At the HSE level, Ag2MgZrSeS3 [Pm] shows an electron effective mass m* of 0.59 m0.